Calculated properties

DD-r2SCAN run on beta-Ga₂O₃ (#12), point defect V_Ga, gallium site having 4 oxygen neighbours, mean distance 1.84 Å, excess of spin-up over spin-down worth 3 μB at charge +2 and 2 μB at charge +1 (remark: the same atoms are lower as another defect; the spin is unsure; the host also self-traps holes; such barriers missed their lab check, and real ones can be far lower) finished: classical capture barrier from the configuration-coordinate curves (hole capture at charge +1) = 0.01 eV, Marcus capture barrier (hole capture at charge +1) = 0.02 eV
DD-r2SCAN run on zinc blende GaAs, point defect Ru_Ga, spin magnetic moments of 1 and 2 μB in charge states 0 and -1, respectively (remark: the spin is unsure; from an extrapolated curve; such barriers missed their lab check, and real ones can be far lower) finished: classical capture barrier from the configuration-coordinate curves (electron capture at charge 0) = 0.02 eV, classical capture barrier from the configuration-coordinate curves (hole capture at charge -1) = 1.44 eV
HISS run on β-Si3N4 (P63/m), Sb on N's site, on the N site with 3 Si neighbours at a mean 1.74 Å, net spin 1 μB at charge +3 and 0 μB at charge +2, in a metastable form at charge +2 (remark: it has rearranged away from the named sites; such barriers missed their lab check, and real ones can be far lower) finished: classical capture barrier from the configuration-coordinate curves (hole capture at charge +2) = 0.00 eV, Marcus capture barrier (hole capture at charge +2) = 0.00 eV
DD-r2SCAN run on alpha-quartz SiO₂ (#154), nearest-neighbor V_Si–V_O pair, total magnetization (μB): 0 for q = 0, 1 for q = -1, metastable minimum for q = -1 (remark: a lower electronic state was found; one vibration describes it poorly; such barriers missed their lab check, and real ones can be far lower) finished: classical capture barrier from the configuration-coordinate curves (electron capture at charge 0) = 0.01 eV, Marcus capture barrier (electron capture at charge 0) = 0.01 eV, classical capture barrier from the configuration-coordinate curves (hole capture at charge -1) = 0.24 eV, Marcus capture barrier (hole capture at charge -1) = 0.02 eV